Computed values

Task: estimate the r²SCAN+rVV10 result for I substituting for Se (I_Se) (next to 3 Mn and 1 Ti) in triclinic Mn₂TiSe₄ (P1) (1/20 substitution).
Answer: density of states within about 0.4 eV of the Fermi level 0.353 states/eV per atom, spin polarisation near the Fermi level 64.36 %, net spin moment of the cell 50.99 μB and largest spin moment on one atom 4.483 μB